{"formula": "amorphous Sn78Ge22 oxide", "xc": "r²SCAN+rVV10", "remark": "a learned potential made the glass", "harmonic heat capacity (500 K) [J/(g K)]": 0.470, "harmonic heat capacity (600 K) [J/(g K)]": 0.487}
{"formula": "amorphous Te0.5Se0.45As0.05", "xc": "r²SCAN+rVV10", "remark": "a learned potential made the glass", "harmonic heat capacity (500 K) [J/(g K)]": 0.239, "harmonic heat capacity (600 K) [J/(g K)]": 0.240}
{"formula": "amorphous Si59Sr33Ca8 oxynitride with 49% N", "xc": "r²SCAN+rVV10", "remark": "a learned potential made the glass", "harmonic heat capacity (100 K) [J/(g K)]": 0.224, "harmonic heat capacity (150 K) [J/(g K)]": 0.333, "harmonic heat capacity (200 K) [J/(g K)]": 0.423, "harmonic heat capacity (250 K) [J/(g K)]": 0.495, "harmonic heat capacity (300 K) [J/(g K)]": 0.554, "harmonic heat capacity (400 K) [J/(g K)]": 0.639}
{"formula": "amorphous Se0.52As0.35Ge0.13", "xc": "r²SCAN+rVV10", "remark": "a learned potential made the glass", "harmonic heat capacity (100 K) [J/(g K)]": 0.220, "harmonic heat capacity (150 K) [J/(g K)]": 0.266, "harmonic heat capacity (200 K) [J/(g K)]": 0.288, "harmonic heat capacity (250 K) [J/(g K)]": 0.300, "harmonic heat capacity (300 K) [J/(g K)]": 0.307, "harmonic heat capacity (400 K) [J/(g K)]": 0.315}